First-principles data

When Sc3Ga2AlN6 (Cm) ((100) in-plane biaxial strain of -0.8%) is calculated with r2SCAN meta-GGA, the average electron effective mass is 0.34 m_0.